Calculations on Sc3TeS2 [P-3m1] (at 2 GPa) with r2SCAN+D3(BJ) yield a calculated energy gap of 0.00 eV.
Calculations on Cu5Hg [Cmmm] with DFT (LDA) yield a calculated energy gap of 0.00 eV.
Calculations on K2NaLaF6 [P4/mbm] with vdW-DF-cx yield a calculated energy gap of 5.18 eV.
With hybrid DFT (HSE06), we obtain for Ag8Ge [I4/mmm] (on the lattice of Pd8Ge) a calculated energy gap of 0.00 eV.
With DFT (LDA), we obtain for Ag5Au2SnSb [Imm2] a calculated energy gap of 0.00 eV.
With DFT (LDA), we obtain for ZnIn2SnN4 [Pm] (on the lattice of ZnGa2SnN4) (remark: doubtful: the gap is so narrow that the bands may be crossed or inverted) a calculated energy gap of 0.11 eV.
With DFT (LDA), we obtain for PbSnCuSe3 [P21/m] (using the BaSnCuSe3 cell parameters) a calculated energy gap of 0.00 eV.
Calculations on In2Al2P3Sb [R3m] (-1% biaxial strain in the (11-20) plane) with DFT-PBEsol yield a calculated energy gap of 0.00 eV.
Calculations on Ba2BiAsO2Te3 [Cm] with hybrid DFT (HSE06) yield a calculated energy gap of 1.38 eV.
With DFT-PBEsol, we obtain for HfZrCdC [Amm2] a calculated energy gap of 0.00 eV.
With r2SCAN-L, we obtain for SnC9Si2 [P-4m2] (+2.4% [110] uniaxial strain) a calculated energy gap of 0.00 eV.
With SCAN, we obtain for Cu6PbWTe8 [F-43m] a calculated energy gap of 0.00 eV.
With DFT-PBEsol, we obtain for Rh3AgCu4 [P2/m] a calculated energy gap of 0.00 eV.
Calculations on β-KrF2 with rev-vdW-DF2 yield a calculated energy gap of 2.51 eV.
With DSH, we obtain for C9H5N [P-1] (at 1.5 GPa) (remark: doubtful: the k-mesh, or the interpolation on it, may be too coarse) a calculated energy gap of 4.62 eV.
With DFT-PBEsol, we obtain for chalcopyrite CuGaS2 [I-42d] a calculated energy gap of 0.71 eV. In experiments on it, the band gap is 2.48 eV (chalcopyrite, polycrystal, 300 K, direct, photoacoustic spectroscopy).